DFT results

compound  space group  system  functional  result
Rh3Zn2Sb  P-3m1, No. 164  ε_[11-20] = +3%, uniaxial  PET-OMat-S (machine-learned potential)  cell volume per atom 15.1 Å3/atom
Na2Fe2OS2  I4/mmm, No. 139  -  PBEsol  cell volume per atom 15.1 Å3/atom
Y3Sb2Se  P-3m1, No. 164  -  PBEsol  second-order elastic constant C33 106.2 GPa; second-order elastic constant C44 62.03 GPa; Drude plasma energy ħω_p averaged over directions 3.576 eV; bare in-plane plasma frequency ω_p,ab 3.869 eV; c-axis Drude plasma frequency 2.902 eV; product of resistivity and electron mean free path, averaged over directions 26.55 10⁻¹⁶ Ω m²
Sc3Cu2Zn  P4/mmm, No. 123  -  HSE06  calculated energy gap 0.00 eV